DFT results

In3ScS6 (I41md, No. 109); r2SCAN+rVV10; magnetic moment: 0.0 μB/atom
Ti4LaSb12 (Im-3, No. 204); DFT (r2SCAN); shear modulus: 22 GPa; Young's modulus: 60 GPa
Zn3Mo2N4 (P3m1); DFT (r2SCAN); volume: 11 Å³/atom
Sr2SeO5 (Pnma, No. 62), no spin; DFT (r2SCAN); volume: 13 Å³/atom
Ti3Mn2H2 (I4/mmm); DFT (r2SCAN); largest atomic moment: 2.55 μB; magnetisation: 0.27 T; size of the spin polarisation at Fermi level: 42 %
CuAl3O5 (P21/c); DFT (r2SCAN); magnetic moment: 0.0 μB/atom
WFe3O6 (R-3, No. 148); r2SCAN+U; density: 6.50 g/cm³; energy above competing phases: 53 meV/atom
AuInMoS4 (P-4m2); r2SCAN+rVV10; density: 6.34 g/cm³; energy above competing phases: 168 meV/atom; cohesive energy: 4.09 eV/atom; states at Fermi level: 0.38 per eV per atom